DFT results

formula	symmetry	system	method	remark	result
TiMoSi2	Pmn21	(100) surface, 7.9 Å film	PBE	-	average nearest-neighbor distance 2.445 Å; separation of the film's two opposite outermost atomic planes 5.997 Å; minimum distance between any two atoms 2.353 Å
wurtzite MgO(10$\bar{1}$0)	P6$_{3}$mc	film thickness 5.7 Å	PBEsol	-	average nearest-neighbor distance 1.898 Å; separation of the film's two opposite outermost atomic planes 3.671 Å; minimum distance between any two atoms 1.886 Å
PdAuSn$_{8}$	-	(010) thin film, roughly 12 angstroms thick, using the ordered phase's crystallographic axes, outermost tin atoms replaced by indium	PBE	-	average nearest-neighbor distance 2.837 Å; thickness excluding van der Waals radii 8.907 Å; shortest interatomic distance between a substituted site and the remainder of the film 2.874 Å
ordered Ta$_{0.5}$Nb$_{0.5}$N(11$\bar{2}$0)	P$\bar{6}$m2	film thickness 4.4 Å	LDA	-	average nearest-neighbor distance 2.082 Å; separation of the film's two opposite outermost atomic planes 2.758 Å; minimum distance between any two atoms 2.028 Å
WNb(100)	Cmmm	film thickness 6.4 Å	LDA	-	average nearest-neighbor distance 2.631 Å; separation of the film's two opposite outermost atomic planes 4.743 Å; minimum distance between any two atoms 2.595 Å
rock salt CaSe(110)	Fm$\bar{3}$m	film thickness 10.5 Å	PBE	-	average nearest-neighbor distance 2.909 Å; separation of the film's two opposite outermost atomic planes 8.508 Å; minimum distance between any two atoms 2.846 Å
Ge$_{2}$Sb$_{2}$Se$_{5}$	P$\bar{3}$m1	free-standing 2D crystal, 2 ML	r2SCAN+rVV10	-	average nearest-neighbor distance 2.788 Å; thickness excluding van der Waals radii 29.50 Å; mean layer spacing 16.19 Å
lautite (CuAsS)	-	(001) surface plane, film thickness 10.9 Å	PBE	-	average nearest-neighbor distance 2.243 Å; separation of the film's two opposite outermost atomic planes 9.924 Å; minimum distance between any two atoms 2.154 Å
FeNiB2	Pmn21	(010) surface, 5.1 Å film	PBEsol	doubtful	average nearest-neighbor distance 1.916 Å; separation of the film's two opposite outermost atomic planes 3.952 Å; minimum distance between any two atoms 1.811 Å
ordered Sn$_{0.5}$Si$_{0.5}$C(10$\bar{1}$0)	P6$_{3}$mc	film thickness 14.5 Å	PBE	-	average nearest-neighbor distance 1.944 Å; separation of the film's two opposite outermost atomic planes 13.57 Å; minimum distance between any two atoms 1.738 Å
Ta$_{2}$C(11$\bar{2}$0)	R$\bar{3}$m	film thickness 7.7 Å	PBEsol	-	average nearest-neighbor distance 2.099 Å; separation of the film's two opposite outermost atomic planes 6.089 Å; minimum distance between any two atoms 2.062 Å
NaCl-type RbBr(110)	-	film thickness 12.1 Å	PBEsol	-	average nearest-neighbor distance 3.356 Å; separation of the film's two opposite outermost atomic planes 9.588 Å; minimum distance between any two atoms 3.325 Å
HfSSe	P3m1	free-standing 2D crystal, 2 ML	PBE+D3(BJ)	-	average nearest-neighbor distance 2.586 Å; thickness excluding van der Waals radii 9.008 Å; mean layer spacing 5.963 Å
HfSnO$_{4}$(100)	Cmmm	film thickness 10.2 Å	PBEsol	-	average nearest-neighbor distance 2.020 Å; separation of the film's two opposite outermost atomic planes 9.347 Å; minimum distance between any two atoms 1.969 Å
TiHfCN	P4/mmm	(110) surface, 4.4 Å film	PBE	-	average nearest-neighbor distance 2.136 Å; separation of the film's two opposite outermost atomic planes 2.376 Å; minimum distance between any two atoms 2.131 Å
ordered Ta$_{0.5}$Nb$_{0.5}$P(010)	Cm	film thickness 6.7 Å	PBE	-	average nearest-neighbor distance 2.463 Å; separation of the film's two opposite outermost atomic planes 5.316 Å; minimum distance between any two atoms 2.404 Å